Computed values

formula  space group  system  functional  remark  vacuum work function [eV]
Ag2Cu7  I4/mmm  (001) slab, 15.2 Å film  DFT-PBEsol  -  4.52
NbRhCuIn  F-43m  (110) slab, 11.1 Å film  vdW-DF-cx  -  4.53
RuCoNi2  P-6m2  (11-20) slab, 6.4 Å film  DFT-r2SCAN  doubtful  4.32
Zr4TiN5  I4/m  (110) surface, 5.0 Å film  r2SCAN+SOC  -  2.59
BaZn2Al  R3m  (11-20) slab, 8.7 Å film  DFT-PBEsol  -  2.97
VIr5  Cmmm  (100) slab, 7.6 Å film  HSE12+SOC  -  5.27
Zr2TiPdTe8  -  Ti(Zr)^{0} center (site 2 of 2) in a sheet, 36-atom cell  DFT (LDA)  doubtful  5.10
Nb3MoCN2  Immm  (100) slab, 6.5 Å film  HISS  -  3.25
PtPd5  C2/m  (010) slab, 4.1 Å film  optB86b-vdW  -  4.96
TiRh2  -  film, in (010) orientation,, about 8 Å thick, with Ir for the outermost Rh  DFT-r2SCAN  -  4.69
TaWSi4  P4/mmm  (110) slab, 11.4 Å film  DFT-HSE06  -  4.17
TaMoS3Se  Pmc21  sheet, 1 layer  HSE06+D3(BJ)  doubtful  6.14
AuAl  P4/nmm  (100) slab, 10.6 Å film  r2SCAN+SOC  -  4.59
ZrMoGe  Pnma  (001) surface, 12.4 Å film  HSE12s  -  4.21
BaAg2GaSn  P4/nmm  (100) slab, 9.5 Å film  DFT-r2SCAN  -  3.52
TiIr  -  film, in (010) orientation,, about 8 Å thick ({110} on the underlying tetragonal axes)  DFT-PBEsol  -  4.42